DFT results

crystal	symmetry	system	functional	E_form [eV per atom]
Mn₂Al	I4/mmm, #139	-	r2SCAN	-0.19
PdHg₄	Im3̄m, #229	-	r2SCAN	-0.13
Sr₂CoRuO₆	C2/m, #12	-	r2SCAN+U	-2.13
V₂SiO₅	I4₁/amd, #141	-	HSE06	-2.85
Ni₂Rh₇	P3̄1m, #162	-	r2SCAN	0.04
Ni₂ZnSi₂	P3̄m1, #164	-	r2SCAN	-0.37
Nb₃Mo₂	I4/mmm, #139	-	r2SCAN	-0.12
V5GaC2	Amm2	no spin	r2SCAN	-0.42